Computed values

compound & system & theory & remark & result \\
\hline
InGaZnO₄ (amorphous, low density, 4.75 g/cm³) & O atom (neighbours Ga at 1.81 Å (which has 3 O), Zn at 1.94 Å (4 O), In at 2.13 Å (5 O); 3.21 Å from the defect) at an O vacancy holding two H (charge +1; as H2; the missing O was bonded to 2 In, 1 Ga and 1 Zn; nearest metals Zn at 2.2 Å, Ga at 2.3 Å, In at 2.6 Å, In at 2.6 Å and Ga at 3.2 Å) & r2SCAN & a learned potential made the glass; this form is never the stable one in HSE06 & Ns↑ − Ns↓ in the atom's PAW sphere 0.003 electrons; p-electron spin moment of the atom within its PAW sphere 0.042 electrons \\
a-SiO₂ (4.1 OH/nm²) & tricarbonyl(1,3-cyclohexadiene)ruthenium adsorbed, A = 1.45 nm² per cell & ωB97M-V//r2SCAN+rVV10 & not checked against measurements; one patch of a glass that a learned potential made; the slab has a lower form & non-dissociative adsorption energy (negative if bound) -0.96 eV \\